[r2SCAN+rVV10] bare Al(111) facet, reaction MoOCl4 → MoOCl3* + Cl* (dissociative adsorption), 1.10 nm² cell (remark: this method missed its lab check on barriers; a lower path may exist; a structure isn't fully relaxed): transition-state energy relative to the separated reactants = -2.57 eV, activation energy of the reverse reaction = 0.60 eV
[HSE06-D3(BJ)//r2SCAN+rVV10] β-Si3N4(0001) with 6.0 × 10¹⁴ cm⁻² OH and 6.0 × 10¹⁴ cm⁻² NH, reaction Ru(tmm)(CO)3 → Ru(tmm)(CO)2* + CO (Ru(tmm)(CO)3 = tricarbonyl(trimethylenemethane)ruthenium) at a full inhibitor layer of bis(dimethylamino)dimethylsilane (bound by SiMe2(NMe2)2 + H* → SiC4H12N* + C2H7N; 2.0 per nm²), 1.50 nm² cell (remark: not checked against measurements; from a constrained structure, not a true saddle; the slab has a lower form): transition-state energy relative to the separated reactants = 3.32 eV, activation energy from the adsorbed state = 3.78 eV, increase in TS energy caused by the inhibitor, relative to the uninhibited surface, each at its best site = 2.18 eV
[rev-vdW-DF2//r2SCAN+rVV10] bare Ru(0001), reaction HfCp(NMe2)3 → Hf(C5H5)(NMe2)2* + NMe2* (HfCp(NMe2)3 = (cyclopentadienyl)tris(dimethylamido)hafnium) at a full inhibitor layer of HCOOH (bound by HCOOH → CHO2* + ½ H2; 7.6 per nm²), 1.57 nm² cell (remark: not checked against measurements; a structure isn't fully relaxed; from a constrained structure, not a true saddle; its electronic state is in doubt; the inhibitors move aside, over an unknown barrier): transition-state energy relative to the separated reactants = 4.41 eV, activation energy from the adsorbed state = 5.32 eV, increase in TS energy caused by the inhibitor, relative to the uninhibited surface, each at its best site = 6.19 eV
[r2SCAN+rVV10] hydrogenated amorphous silicon carbonitride (a-SiCN:H, 39 at.% H, Si36N22C28H54 cell), reaction Si-H + HF → Si-F + H2 of one molecule with one Si-H bond, lowest found in a search over such bonds (remark: barely checked against measurements; the glass is a bond-switching model; probably about 0.2 eV too low, to judge by coupled cluster on molecules): transition state energy ETS (referenced to the free gas and pristine glass) = 0.50 eV
[optB88-vdW//r2SCAN+rVV10] OH-terminated amorphous HfO2 (6.7 OH nm⁻²), reaction O-H* + HfCp2Me2 → O-Hf(C5H5)Me2* + CpH (HfCp2Me2 = bis(cyclopentadienyl)dimethylhafnium) at a full inhibitor layer of trimethoxy(propyl)silane (bound by Si(nPr)(OMe)3 + H* → SiC5H13O2* + CH4O; 2.5 per nm²), less one molecule per cell,, 1.19 nm² cell (remark: not checked against measurements; from a constrained structure, not a true saddle; one patch of a glass that a learned potential made): transition-state energy relative to the separated reactants = 1.46 eV, activation energy from the adsorbed state = 2.73 eV, increase in TS energy caused by the inhibitor, relative to the uninhibited surface, each at its best site = 1.55 eV
[rev-vdW-DF2 on r2SCAN+rVV10 geometries] B/P co-doped amorphous silica (3 B and 2 P per 14 Si, Si28B6P4O75 supercell), reaction Si-O + HF → Si-F + H-O of one molecule with one Si-O bond, at one 1.6 Å bond picked for a low transition state, with the attacked Si bonded to 4 O, and the leaving O to 2 Si at an angle of 138° to the bond (remark: barely checked against measurements; the glass is a bond-switching model; probably about 0.2 eV too low, to judge by coupled cluster on molecules; the highest of 2 saddles): transition state energy ETS (referenced to the free gas and pristine glass) = 0.62 eV, activation barrier ΔE‡ referenced to the molecule's most stable precursor state at the bond = 0.86 eV
[ωB97M-V//r2SCAN+rVV10] monoclinic ZrO2(-111), hydroxylated (4.5 bridging OH per nm²), reaction O-[C3H9Si]* + HfCl4 → O-HfCl3* + [C3H9Si]Cl at a full inhibitor layer of (dimethylamino)trimethylsilane (bound by SiMe3(NMe2) + H* → SiC3H9* + C2H7N; 3.0 per nm²), 1.33 nm² cell (remark: not checked against measurements; the top may be a constrained point on the way into the layer): transition-state energy relative to the separated reactants = 0.35 eV
[r2SCAN+rVV10] W (110), bare, reaction HfCp(OMe)3 → C8H13HfO3* + H* (by C-H scission; HfCp(OMe)3 = (cyclopentadienyl)trimethoxohafnium) at a full inhibitor layer of acetic acid (bound by AcOH → C2H3O2* + ½ H2; 7.4 per nm²), 1.48 nm² cell (remark: not checked against measurements; the inhibitors move aside, over an unknown barrier): transition-state energy relative to the separated reactants = 2.34 eV, activation energy from the adsorbed state = 2.92 eV, increase in TS energy caused by the inhibitor, relative to the uninhibited surface, each at its best site = 5.63 eV, reaction energy with the products still adsorbed, referenced to the separated reactants = 1.86 eV